Calculated properties

At the GGA-PBEsol level, Ca₂CuIn (space group No. 123) shows a lowest zone-center optical phonon frequency (negative if imaginary) of 86.33 1/cm. According to r²SCAN, GaIn₄P₃Sb₂ (space group No. 160) (+0.8% biaxial strain parallel to (112̄0)) has a lowest zone-center optical phonon frequency (negative if imaginary) of 29.31 1/cm. At the GGA-PBEsol level, Pt4Mg3In5 (space group P-43m) shows a lowest zone-center optical phonon frequency (negative if imaginary) of 76.25 1/cm. At the GGA-PBEsol level, Mg₃O₈V₂ (space group No. 64) (-1% biaxial strain parallel to (001)) shows a lowest zone-center optical phonon frequency (negative if imaginary) of 135.3 1/cm, an orientationally averaged electronic relative permittivity εr,∞ of 3.816 and a directionally averaged long-wavelength refractive index of 1.953. At the MACE-MPA-0 (machine-learned potential) level, W3Mo5 (space group P4/mmm) (on the lattice of W3Cr5) shows a lowest zone-center optical phonon frequency (negative if imaginary) of 93.83 1/cm. According to HISS+SOC, Al₂GeO₆Zn (space group No. 146) (fixed Sc₂ZnGeO₆ cell) has a lowest zone-center optical phonon frequency (negative if imaginary) of 59.11 1/cm. According to PET-OMat-S (machine-learned potential), CuInMgTi (space group No. 99) has a lowest zone-center optical phonon frequency (negative if imaginary) of 88.25 1/cm. At the HSE level, L21 Co₂GaTa (-2.4% biaxial strain parallel to (001)) shows a lowest zone-center optical phonon frequency (negative if imaginary) of 171.0 1/cm. At the MACE-MPA-0 (machine-learned potential) level, Mg₂Pb₃S₃Se₂ (space group No. 166) (+2% biaxial strain parallel to (101̄0)) shows a lowest zone-center optical phonon frequency (negative if imaginary) of 15.78 1/cm. At the r²SCAN level, NiSiO3 (space group R-3) (-2.25% uniaxial strain along [0001], other dimensions held) shows a lowest zone-center optical phonon frequency (negative if imaginary) of 219.5 1/cm. According to B3LYP, NiO₃Sn (space group No. 148) (uniaxial strain ∥ [112̄0]: -2.25%) has a lowest zone-center optical phonon frequency (negative if imaginary) of 143.1 1/cm. At the r²SCAN level, Au₃RbSe₂ (space group No. 164) shows a lowest zone-center optical phonon frequency (negative if imaginary) of 34.96 1/cm.